Computed values

When Ag2ZrF7 (space group C2/c) is calculated with r2SCAN shifted to the HSE06 gap, the index of refraction at 5° to the a-axis for a wavelength of 589 nm is 0.91, the refractive index n for 589 nm light polarised almost normal to the a–b plane is 1.71 and the refractive index for 589 nm light polarised parallel to the b-axis is 1.78.
We ran r2SCAN shifted to the HSE06 gap on NaMg$_4$As$_3$ (space group R$\bar{3}$m) and found that its refractive index perpendicular to the c axis at 589 nm is 3.03 and its RI at 589 nm (along c) is 3.22.
When Co$_3$P$_6$O$_{20}$ (space group C222$_1$) is calculated with r2SCAN+U shifted to the HSE06 gap, the refractive index along the a axis at 589 nm is 1.85, the refractive index for 589 nm light polarised parallel to the b-axis is 1.55 and the RI at 589 nm (along c) is 1.26.
When NaAgCrCl$_6$ (space group C2) is calculated with r2SCAN+U shifted to the HSE06 gap, the refractive index at 589 nm at 26° to the c axis is 1.91, the index of refraction at 29° to the a-axis for a wavelength of 589 nm is 2.35 and the refractive index for 589 nm light polarised parallel to the b-axis is 3.64.
We ran r2SCAN+U shifted to the HSE06 gap on Zn$_2$MnNbO$_6$ (space group P1) and found that its index of refraction at 57° to the a-axis for a wavelength of 589 nm is 2.20, its refractive index at 589 nm at 12° to the c axis is 2.35 and its refractive index at 589 nm for light polarized at 31° to b is 2.39.
When C$_3$H$_3$N$_7$O$_3$ (space group P$\bar{1}$) is calculated with r2SCAN+rVV10 shifted to the HSE06 gap, the refractive index at 589 nm nearly normal to the ac plane is 1.62, the index of refraction at 47° to the a-axis for a wavelength of 589 nm is 1.79 and the refractive index at 589 nm at 41° to the c axis is 2.01.
When BiAu$_3$O$_6$ (space group C2/m) is calculated with r2SCAN shifted to the HSE06 gap, the refractive index at 589 nm at 40° to the c axis is 2.42, the refractive index for 589 nm light polarised parallel to the b-axis is 3.18 and the index of refraction at 45° to the a-axis for a wavelength of 589 nm is 3.21.
We ran r2SCAN shifted to the HSE06 gap + SOC on Li2Pb3Cl8 (space group C2/m) and found that its refractive index at 589 nm nearly normal to the bc plane is 1.97, its refractive index for 589 nm light polarised parallel to the b-axis is 2.04 and its refractive index at 589 nm at 5° to the c axis is 2.05.
When Rb3NaCe2Te6 (space group C2/m) is calculated with r2SCAN+rVV10 shifted to the HSE06 gap, the refractive index along the a axis at 589 nm is 2.64, the refractive index for 589 nm light polarised parallel to the b-axis is 2.68 and the refractive index along c* at a wavelength of 589 nm is 2.73.
We ran r2SCAN+rVV10 shifted to the HSE06 gap on K$_2$CaI$_2$Br$_2$ (space group Immm) and found that its refractive index along the a axis at 589 nm is 1.81, its refractive index for 589 nm light polarised parallel to the b-axis is 1.82 and its RI at 589 nm (along c) is 1.87.
When C$_{10}$H$_{14}$N$_4$O$_4$S (space group Fdd2) is calculated with r2SCAN+rVV10 shifted to the HSE06 gap, the refractive index along the a axis at 589 nm is 1.70, the refractive index for 589 nm light polarised parallel to the b-axis is 1.84 and the RI at 589 nm (along c) is 1.74.
When Ag$_2$CdZnF$_8$ (space group P$\bar{1}$) is calculated with r2SCAN shifted to the HSE06 gap, the refractive index at 589 nm at 45° to the c axis is 1.62, the refractive index at 589 nm for light polarized at 44° to b is 1.91 and the index of refraction at 34° to the a-axis for a wavelength of 589 nm is 2.02.
We ran r2SCAN shifted to the HSE06 gap on CuInZrSeS$_2$ (space group Cmcm) and found that its refractive index along the a axis at 589 nm is 3.87, its refractive index for 589 nm light polarised parallel to the b-axis is 3.40 and its RI at 589 nm (along c) is 4.21.
When C$_2$H$_2$Cs$_2$N$_{10}$ (space group P2$_1$2$_1$2$_1$) is calculated with r2SCAN+rVV10 shifted to the HSE06 gap, the refractive index along the a axis at 589 nm is 1.70, the refractive index for 589 nm light polarised parallel to the b-axis is 1.79 and the RI at 589 nm (along c) is 1.70.
When Rb$_2$CaI$_2$Br$_2$ (space group I4/mmm) is calculated with r2SCAN shifted to the HSE06 gap + SOC, the refractive index perpendicular to the c axis at 589 nm is 1.78 and the RI at 589 nm (along c) is 1.81.
We ran r2SCAN+rVV10 shifted to the HSE06 gap on Cs$_4$AgAuSb$_2$ (space group C2/m) and found that its refractive index for 589 nm light polarised parallel to the b-axis is 2.74, its refractive index at 589 nm at 40° to the c axis is 3.70 and its index of refraction at 40° to the a-axis for a wavelength of 589 nm is 4.30.
We ran r2SCAN+U shifted to the HSE06 gap on Na$_3$Ni$_3$AsO$_8$ (space group P$\bar{1}$) and found that its refractive index n for 589 nm light polarised almost normal to the a–b plane is 1.99, its refractive index at 589 nm for light polarized at 18° to b is 2.62 and its index of refraction at 13° to the a-axis for a wavelength of 589 nm is 3.42.
When CoSI (space group C2/m) is calculated with r2SCAN+rVV10 shifted to the HSE06 gap, the refractive index along a* (λ = 589 nm) is 3.60, the RI at 589 nm (along c) is 4.31 and the refractive index for 589 nm light polarised parallel to the b-axis is 5.27.
We ran r2SCAN+rVV10 shifted to the HSE06 gap on RbKCa2As2 (space group P4mm) and found that its refractive index perpendicular to the c axis at 589 nm is 2.70 and its RI at 589 nm (along c) is 2.67.
When MnSbO4 (space group Pbcn) is calculated with r2SCAN+U shifted to the HSE06 gap, the refractive index along the a axis at 589 nm is 2.29, the refractive index for 589 nm light polarised parallel to the b-axis is 2.40 and the RI at 589 nm (along c) is 2.35.
When HgCo(SeCN)$_4$ (space group I$\bar{4}$) is calculated with r2SCAN shifted to the HSE06 gap, the refractive index perpendicular to the c axis at 589 nm is 2.19 and the RI at 589 nm (along c) is 2.02.
We ran r2SCAN shifted to the HSE06 gap on KAu(SeO$_4$)$_2$ (space group C2/m) and found that its refractive index at 589 nm at 27° to the c axis is 1.75, its refractive index for 589 nm light polarised parallel to the b-axis is 1.98 and its index of refraction at 54° to the a-axis for a wavelength of 589 nm is 2.04.
When AuNpO5 (space group C2/m) is calculated with r2SCAN shifted to the HSE06 gap + SOC, the refractive index n for 589 nm light polarised almost normal to the a–b plane is 2.53, the index of refraction at 9° to the a-axis for a wavelength of 589 nm is 3.24 and the refractive index for 589 nm light polarised parallel to the b-axis is 3.80.
We ran r2SCAN+rVV10 shifted to the HSE06 gap on TlCu$_2$Br$_3$ (space group Cmcm) and found that its refractive index along the a axis at 589 nm is 2.23, its refractive index for 589 nm light polarised parallel to the b-axis is 2.18 and its RI at 589 nm (along c) is 2.29.
We ran r2SCAN+rVV10 shifted to the HSE06 gap on Sr$_2$ZnHfSe$_5$ (space group Cmc2$_1$) and found that its refractive index along the a axis at 589 nm is 2.96, its refractive index for 589 nm light polarised parallel to the b-axis is 2.86 and its RI at 589 nm (along c) is 2.78.
When K$_4$PuO$_5$ (space group P$\bar{1}$) is calculated with r2SCAN shifted to the HSE06 gap, the index of refraction at 28° to the a-axis for a wavelength of 589 nm is 1.84, the refractive index at 589 nm for light polarized at 36° to b is 1.92 and the refractive index at 589 nm at 19° to the c axis is 2.36.
We ran r2SCAN shifted to the HSE06 gap on TlSbB$_2$O$_6$ (space group Cc) and found that its refractive index at 589 nm at 18° to the c axis is 1.85, its index of refraction at 53° to the a-axis for a wavelength of 589 nm is 1.91 and its refractive index for 589 nm light polarised parallel to the b-axis is 1.91.
We ran r2SCAN+rVV10 shifted to the HSE06 gap on Na4Ac3SbS8 (space group R-3m) and found that its refractive index perpendicular to the c axis at 589 nm is 2.69 and its RI at 589 nm (along c) is 2.47.
When Zr$_2$Pt$_2$GaBi (space group I$\bar{4}$2d) is calculated with r2SCAN shifted to the HSE06 gap, the refractive index perpendicular to the c axis at 589 nm is 5.71 and the RI at 589 nm (along c) is 5.94.
When C$_{12}$H$_{12}$N$_{10}$NiO$_4$S$_2$ (space group P$\bar{1}$) is calculated with r2SCAN+rVV10 shifted to the HSE06 gap, the index of refraction at 37° to the a-axis for a wavelength of 589 nm is 1.56, the refractive index at 589 nm at 30° to the c axis is 1.76 and the index of refraction at 54° to the a-axis for a wavelength of 589 nm is 2.17.
When Rb$_2$Co$_2$RhS$_4$ (space group Fmmm) is calculated with r2SCAN shifted to the HSE06 gap, the refractive index along the a axis at 589 nm is 3.07, the refractive index for 589 nm light polarised parallel to the b-axis is 2.00 and the RI at 589 nm (along c) is 2.78.
We ran r2SCAN shifted to the HSE06 gap + SOC on BiSbS$_3$ (space group Pnma) and found that its refractive index along the a axis at 589 nm is 3.79, its refractive index for 589 nm light polarised parallel to the b-axis is 4.84 and its RI at 589 nm (along c) is 4.58.